DFT results

We ran DFT-LDA on Ta2Co3Au2 (0001) (space group No. 166) (19.9 Å film) and found that its DOS near E_F (about ±0.2 eV) is 0.872 states/eV per atom.